Calculations on the Al2NP (11-20) surface (space group P3m1, No. 156) (6.9 Å film) with PW91 yield an electron affinity of 3.64 eV. With DFT (PBE), we obtain for the (11-20) surface of GaBP2 (space group R3m) (7.0 Å film) an electron affinity of 4.46 eV. With PBE+D3(BJ), we obtain for a freestanding sheet of Sb2Se2Te (space group R3m, No. 160) (1 layer) (remark: doubtful) an electron affinity of 4.15 eV. With r²SCAN+D3(BJ), we obtain for a freestanding sheet of Janus SSeSn (space group P3m1, No. 156) (3 layers) (remark: doubtful) an electron affinity of 5.73 eV. With HSE03, we obtain for a freestanding sheet of ordered Sb2Se2.5S0.5 an electron affinity of 4.57 eV. With revPBE+D3(BJ), we obtain for the Al2As2In3Sb3 (11-20) surface (space group R3m, No. 160) (4.4 Å film) an electron affinity of 3.39 eV. With optB86b-vdW, we obtain for the BeO2Zn (11-20) surface (space group P3m1, No. 156) (7.4 Å film) an electron affinity of 3.78 eV. Calculations on a freestanding sheet of Sb2Se3 (space group Pnma, No. 62) (2 layers) with HSE06 hybrid DFT yield an electron affinity of 4.11 eV. Experimentally, Sb2Se3 (Pnma) has an electron affinity of 4.15 eV. Calculations on a freestanding sheet of 3R-MoSSe (space group R3m, No. 160) (1 layer) with PBE+D3(BJ) (remark: doubtful) yield an electron affinity of 4.30 eV. With TPSS, we obtain for the Mg5SSe3Te (100) surface (space group Imm2, No. 44) (4.3 Å film) an electron affinity of 2.98 eV. Calculations on the BiIn2P (11-20) surface (space group R3m, No. 160) (6.6 Å film) with DFT (PBEsol) yield an electron affinity of 4.49 eV. Calculations on the AlN2Y (11-20) surface (space group R-3m, No. 166) (6.4 Å film) with HSE06 hybrid DFT yield an electron affinity of 1.64 eV.